DFT results

CdAl2GeO6 in P-3m1 by RPA@r2SCAN -> formation enthalpy -2.25 eV/atom
Fe5NiSi2 in P-4m2 by GGA-PBEsol -> formation enthalpy -0.39 eV/atom
AuAlSe2 in I-42d by r²SCAN (remark: doubtful: it includes the strain energy of another functional's geometry) -> formation enthalpy -0.56 eV/atom
TlPbI3 in Pnma by LDA (remark: doubtful: it includes the strain energy of another functional's geometry) -> formation enthalpy -0.85 eV/atom